DFT results

According to LDA on rescaled PBEsol geometries, the step edge parallel to [1-11] between (110) terraces of cubic W (Im-3m) (not reconstructed, height of one monolayer) (remark: not checked against measurements; not resolved from the numerical error) has a prefactor A of the repulsive energy per unit length A/w² between steps a distance w apart of -97 meV Å.
At the r²SCAN+rVV10 on rescaled PBEsol geometries level, the step edge parallel to [1-10] between (110) terraces of cubic Ir (Fm-3m) (not reconstructed, height of one monolayer) (remark: not checked against measurements; not converged with the slab's thickness or the k-mesh; the unreconstructed terrace may be unstable against steps; run without spin, though a magnetic state lies lower; not resolved from the numerical error) shows a prefactor A of the repulsive energy per unit length A/w² between steps a distance w apart of 348 meV Å.